Computed values

Task: estimate the HSE06 with spin–orbit coupling result for electrons as charge carriers in MgZnSnSe4 [I-4].
Answer: highest power factor over relaxation time (300 K) 3.8 ×10¹⁰ W/(m K² s), highest power factor over relaxation time (600 K) 12 ×10¹⁰ W/(m K² s) and highest power factor over relaxation time (900 K) 23 ×10¹⁰ W/(m K² s)